DFT results

When BaSr3O8 (Fmmm) is calculated with DFT-LDA (remark: doubtful: it includes the strain energy of another functional's geometry), the formation energy from the elements is -2.33 eV per atom.
We ran rSCAN on TaV3Fe4P4 (Pm) (remark: doubtful: it includes the strain energy of another functional's geometry) and found that its formation energy from the elements is -0.74 eV per atom.
We ran r²SCAN+D3(BJ) on BaCaAl4Se4Te4 (C222) (remark: doubtful: it includes the strain energy of another functional's geometry) and found that its formation energy from the elements is -1.19 eV per atom.
When hexagonal BaSi₂ (P6/mmm, hexagonal) is calculated with r2SCAN meta-GGA, the formation energy from the elements is -0.39 eV per atom. Experimentally, BaSi2 (Pnma) has a formation enthalpy of -36.6 kcal/mol (298 K).
We ran SOGGA on orthorhombic SrPdIn (Pnma, orthorhombic) (remark: doubtful: it includes the strain energy of another functional's geometry) and found that its formation energy from the elements is -0.61 eV per atom.
We ran PET-OMat-S (machine-learned potential) on HfAg (P4/nmm) and found that its formation energy from the elements is -0.14 eV per atom.
When tetragonal Ta₃W₂Ru (P4/mmm, tetragonal) is calculated with r²SCAN+SOC (remark: doubtful: it includes the strain energy of another functional's geometry), the formation energy from the elements is -0.26 eV per atom.
We ran AM05 on cubic Hf₃SnO₈ (P4̄3m, cubic) and found that its formation energy from the elements is -3.05 eV per atom.
We ran r²SCAN+D3(BJ) on orthorhombic TaWS₄ (Pmmn, orthorhombic) and found that its formation energy from the elements is -1.13 eV per atom.
We ran r²SCAN+SOC on hexagonal ZrRhGa (P6̄2m, hexagonal) (remark: doubtful: it includes the strain energy of another functional's geometry) and found that its formation energy from the elements is -0.90 eV per atom.
We ran vdW-DF3-opt1 on tetragonal MgPb₂HgSe₄ (I4̄2m, tetragonal) (remark: doubtful: it includes the strain energy of another functional's geometry) and found that its formation energy from the elements is -0.47 eV per atom.
We ran r2SCAN meta-GGA on monoclinic Mg₆STe₅ (C2/m, monoclinic) and found that its formation energy from the elements is -1.06 eV per atom.
We ran LAK on rhombohedral SnGeO₃ (R3̄, rhombohedral) (remark: doubtful: it includes the strain energy of another functional's geometry) and found that its formation energy from the elements is -1.60 eV per atom.
When tetragonal SrHfO₃ (P4/mbm, tetragonal) is calculated with BLYP, the formation energy from the elements is -3.63 eV per atom. In experiments on SrHfO3 (monoclinic), the formation enthalpy is -1827 kJ/mol.
We ran r²SCAN+D4 on tetragonal LaBiO₂Te (I4mm, tetragonal) and found that its formation energy from the elements is -2.16 eV per atom.
When Au5Cu2Ni2 (Imm2) is calculated with SevenNet-0 (machine-learned potential), the formation energy from the elements is 0.05 eV per atom.